First-principles data

Sn2Pb2SSe3 [P3m1] (at 4.5 GPa) was studied in DFT-PBEsol, where its mean atomic volume equals 30 Å³/atom.

La3YLu2O9 [P3m1] (-3% biaxial strain in the (10-10) plane, other dimensions held) was studied in DFT-HSE06, where its theoretical band gap E_g equals 5.3 eV.

CdWN2 [P63/mmc] (in the ZnWN2 lattice) was studied in TASK, where its harmonic mean of the directional hole effective masses equals 0.692 m₀.

When SiO2 (amorphous) is measured, the electron mass is 0.5 m_e (film, tunnelling effective mass, thermally grown thin oxide, Fowler-Nordheim tunnelling). Within DFT-r2SCAN, keatite (SiO2) (shear strain of +1.2% between the [001] and [110] directions) is found to have an effective mass of electrons of 0.53 m₀.

PtSbSe [Pmn21] was studied in DFT (LDA), where its bulk modulus B_0 equals 122 GPa.

Within rev-vdW-DF2, C2H4FNS [P-1] is found to have a mean atomic volume of 11 Å³/atom.

TaTiVWS8 [P2/m] was studied in r2SCAN+D3(BJ), where its mean density of states in a window of roughly ±0.4 eV centred on E_F equals 0.450 states/eV per atom, its DOS spin polarization near E_F equals 26.45 % and its maximum atom-resolved spin moment equals 1.565 Bohr magnetons.

PdPt3Se8 [R-3] was studied in DFT-r2SCAN, where its mean density of states in a window of roughly ±0.4 eV centred on E_F equals 0.609 states/eV per atom.